Computed values

- cubic AuBaGa [P2₁3]: r2SCAN compression modulus 52 GPa
- Cu2ZnSiTeSe3 [Cm]: HSE06 theoretical band gap E_g 1.3 eV
- orthorhombic CuHf₂Si₄ [Cmcm], (151) facet: r2SCAN surface energy σ 1.9 J m-2
- monoclinic Bi₂O₁₀SeTe₂ [C2/c]: r2SCAN enthalpy of formation -1.1 eV atom⁻¹